Calculated properties

- orthorhombic LaLuSi2 (No. 38): PET-OMat-S (machine-learned potential) shear modulus (Hill average) 44.65 GPa, Young's modulus (Hill average) 112.7 GPa, Poisson's ratio (Hill average) 0.262, longitudinal speed of sound in a polycrystal 4.567 km/s, transverse speed of sound in a polycrystal 2.595 km/s, elastic Debye temperature 301.3 K
- AgGaP2Se6 (P-31c), +1% biaxial strain in the (0001) plane, other dimensions held: rev-vdW-DF2 (remark: doubtful) hole mass (harmonic mean over directions) 1.016 m_e
- triclinic MgAs4O8 (No. 2): HSE (remark: doubtful: a label or description may not fit the structure that was computed) density 3.761 g/cm³, lattice constant c 7.462 Å
- trigonal PdAuSb2 (No. 164): PBEsol+DMFT largest lasting moment of a d shell in the paramagnet 0.009 μB, largest instantaneous moment of a d shell 0.725 μB, mass enhancement of the quasiparticles 1.006
- InGa3Al3As7 (R3m), -1.5% biaxial strain in the (0001) plane: HSE calculated band gap 1.26 eV
- cubic SiCl4 (No. 217), P = 0.5 GPa: r2SCAN+D4 hole mass (harmonic mean over directions) 1.895 m_e
- tetragonal PbZn4S3Se2 (No. 119): GGA-PBEsol volume 22.9 Å³/atom
- trigonal Ti2V2SSe7 (No. 156): LDA net magnetic moment 0.11 μB/atom